Calculated properties

Q: What does HISS give for CrAl3 in I4/mmm (remark: not the ground state)?
A: The net magnetic moment is 0.72 μB per atom.

Q: What does HSEsol give for α-cristobalite SiO2 in P41212 (+2% uniaxial strain along [001])?
A: The calculated band gap is 7.36 eV.
As measured, unstrained SiO2 (quartz, P3121) has a band gap of 9.0 eV (approximate).